First-principles data

PBE0-D3(BJ) gives the gas-phase reaction MoOF3 → MoOF2 + F a length of the Mo-F bond to the dissociating ligand before dissociation of 1.852 Å, a Wiberg-Mayer bond order to the leaving group (total) of 0.78, a relaxed bond force constant k_relaxed for the bond that dissociates of 387 N/m, a Bader fragment charge of the leaving ligand before dissociation of -0.61 e and a vertical electronic dissociation energy (unrelaxed fragments) of 485 kJ mol⁻¹. PBE0-D3(BJ) predicts that the gas-phase reaction MoO2F2 → MoO2F + F has a length of the Mo-F bond to the dissociating ligand before dissociation of 1.838 Å, a Wiberg-Mayer bond order to the leaving group (total) of 0.71, a relaxed bond force constant k_relaxed for the bond that dissociates of 467 N/m, a Bader fragment charge of the leaving ligand before dissociation of -0.62 e and a vertical electronic dissociation energy (unrelaxed fragments) of 559 kJ mol⁻¹.